Compound	System	Theory	Remark	log10 of that cell's dilute-gas permeability in mol/(m s Pa) at 25 °C	log10 of that cell's dilute-gas permeability in mol/(m s Pa) at 200 °C	log10 of that cell's dilute-gas permeability in mol/(m s Pa) at 400 °C	log10 of that cell's dilute-gas permeability in mol/(m s Pa) at 900 °C
amorphous SiO₂ (low density)	one Ar atom, at one cell's bottleneck, in a ring of 9 Si and 9 O atoms, centred 2.78 Å from the nearest atom of the undisturbed glass, closest contact Ar to O 2.93 Å	transition-state theory on r2SCAN+rVV10	not checked against measurements; the glass is a bond-switching model; uncertain by an order of magnitude or more; a real film may be far more permeable	-13.6	-13.6	-13.6	-13.6